transition-state theory on optB88-vdW//r2SCAN+rVV10 (no better than guessing on published processes) predicts that the initial uptake of bis(cyclopentadienyl)ruthenium after the inhibitor pyridine (100 Pa; a full layer wherever it stays) on clean Cu(111) vs. SiOCH modelled as methylated a-SiO$_2$ with 2.8 Si-CH$_3$/nm² and 1.4 OH/nm² (precursor pressure of 10 Pa) (remark: r2SCAN+rVV10 missed its lab check on sticking probabilities; first steps on ideal surfaces, not a film's selectivity; one patch of a glass that a learned potential made; the slab may have a lower form; this approach missed its lab check on selectivity; uptake on Cu(111) is rough; uptake on SiOCH may be too low) has a log10 of the relative uptake rate on Cu(111) versus SiOCH at 150 °C of 11.2, a log10 of the relative uptake rate on Cu(111) versus SiOCH at 250 °C of 8.3 and a log10 of the relative uptake rate on Cu(111) versus SiOCH at 350 °C of 6.5.